Cd5STe4 in Cm, Tl substituting for Cd (site 1 of 5), 1 in 15 by GGA-PBEsol (remark: doubtful) → substitution energy 1.12 eV
Sr₅Ge₃ in I4/mcm, No. 140, Ga atom occupying a Ge lattice site (8-fold site), 1 out of 12 by GGA-PBEsol (remark: doubtful: it relaxed to a cell whose proportions differ from the given one's by over 8%) → substitution energy 0.88 eV
ordered In₀.₂₅Ga₀.₇₅P₀.₇₅Sb₀.₂₅ in Pm, No. 6, Cd atom occupying an In lattice site, 1 out of 4 by WC (remark: doubtful: it includes the strain energy of another functional's geometry) → substitution energy 0.56 eV
InTi₄C₂P in P6̄m2, No. 187, Mg atom occupying a Ti lattice site (site 2 of 2), 1 out of 16 by SevenNet-0 (machine-learned potential) → substitution energy 1.96 eV
Al₅CoSc₃ in Amm2, No. 38, Ni atom occupying a Co lattice site, 1 out of 4 by optPBE-vdW → substitution energy -0.33 eV
PdAuO2 in P63/mmc, In substituting for Au, 1 in 8 by TM (remark: doubtful: it includes the strain energy of another functional's geometry) → substitution energy -1.21 eV
ordered AlTe₀.₅Se₀.₅ in P3m1, No. 156, Cd atom occupying an Al lattice site (site 2 of 4), 1 out of 16 by HSE06+D3(BJ) (remark: doubtful: it includes the strain energy of another functional's geometry) → substitution energy 1.09 eV
Mo₃V₈Ti in P3m1, No. 156, Mn atom occupying a vanadium lattice site (site 1 of 4), 1 out of 24 by r²SCAN → substitution energy -0.17 eV
Hf2Ti3Rh in R-3m, Ru substituting for Rh, 1 in 4 by SevenNet-l3i5 (machine-learned potential) → substitution energy 0.28 eV
Ti3Pt in Pm-3n, Au substituting for Pt, 1 in 8 by GGA-PBEsol → substitution energy 1.04 eV
Zn₂Ag₅Mg₅ in C2/m, No. 12, Sn atom occupying a Zn lattice site, 1 out of 6 by r²SCAN+SOC (remark: doubtful: it includes the strain energy of another functional's geometry) → substitution energy -0.11 eV
ZrPbO₃ in Imma, No. 74, Cu atom occupying a Pb lattice site, 1 out of 8 by r²SCAN+rVV10 (remark: doubtful: the cell isn't fully relaxed) → substitution energy 3.52 eV
OsK₂O₂Cl₄ in I4/mmm, No. 139, Br atom occupying a Cl lattice site, 1 out of 16 by GGA-PBEsol → substitution energy 0.31 eV
Ga5AlAs5Sb in Pm, Pb substituting for Al, 1 in 4 by r²SCAN → substitution energy 2.03 eV
stannite SnHgCu₂Te₄, Cd atom occupying a Cu lattice site, 1 out of 8 by r²SCAN+rVV10 → substitution energy -0.16 eV
alpha-AlNa₃F₆, Pb atom occupying an Al lattice site, 1 out of 4 by BEEF-vdW (remark: doubtful: it includes the strain energy of another functional's geometry) → substitution energy 7.27 eV
AlZn₂AgS₄ in I4̄2m, No. 121, Au atom occupying a Zn lattice site, 1 out of 8 by r²SCAN → substitution energy 2.89 eV
ordered InGaS₁.₅Te₁.₅, P atom occupying a S lattice site (site 1 of 3) in a sheet, 1 out of 6 by GGA-PBEsol → substitution energy 1.48 eV
In3Ga4P6As in Imm2, Se substituting for P (site 3 of 6), 1 in 12 by r²SCAN+rVV10 → substitution energy 0.71 eV
MgGeP₂ in I4̄2d, No. 122, Nb atom occupying a Ge lattice site, 1 out of 8 by BEEF-vdW → substitution energy 0.34 eV
Mg5P8 in C2/m, Na substituting for Mg (site 3 of 3), 1 in 20 by MACE-MPA-0 (machine-learned potential) → substitution energy 0.49 eV
chalcopyrite SnZnP₂, S atom occupying a P lattice site, 1 out of 16 by HSE (remark: doubtful: it includes the strain energy of another functional's geometry) → substitution energy 0.57 eV
AuAgCs₂Cl₂Br₄ in I4/mmm, No. 139, S atom occupying a Cl lattice site, 1 out of 8 by AM05 (remark: doubtful: it includes the strain energy of another functional's geometry) → substitution energy 2.47 eV
YCuOSe in P4/nmm, Zn substituting for Cu, 1 in 8 by SevenNet-l3i5 (machine-learned potential) → substitution energy -0.06 eV
MoTaN in P4/nmm, No. 129, In atom occupying a Mo lattice site, 1 out of 8 by AM05 (remark: doubtful: it includes the strain energy of another functional's geometry) → substitution energy 2.63 eV
W₃TaSe₆Te₂ in P6̄m2, No. 187, Nb atom occupying a W lattice site (next to 3 Se and 3 Te), 1 out of 9 by r²SCAN (remark: doubtful: it includes the strain energy of another functional's geometry) → substitution energy -1.11 eV
L12-ordered CuAu₃, Rh atom occupying an Au lattice site, 1 out of 24 by r²SCAN (remark: doubtful) → substitution energy 0.10 eV
ordered CsNa₀.₅Li₁.₅As in Pm, No. 6, Hg atom occupying a Na lattice site, 1 out of 4 by SevenNet-0 (machine-learned potential) → substitution energy -0.25 eV
L12 Ru₃Nb, Pd atom occupying a Nb lattice site, 1 out of 8 by GGA-PBEsol (remark: doubtful) → substitution energy 1.80 eV
ordered In₀.₅Al₀.₅P in Pm, No. 6, Mg atom occupying an In lattice site (site 3 of 3), 1 out of 6 by MACE-MPA-0 (machine-learned potential) → substitution energy -0.56 eV
Ga₃Y₄Mg in P4/mmm, No. 123, Zn atom occupying a Mg lattice site, 1 out of 4 by HSE → substitution energy -0.68 eV
W₃TaN₄ in Pmm2, No. 25, Mo atom occupying a W lattice site (site 2 of 3), 1 out of 12 by HSE (remark: doubtful: the cell isn't fully relaxed) → substitution energy -0.61 eV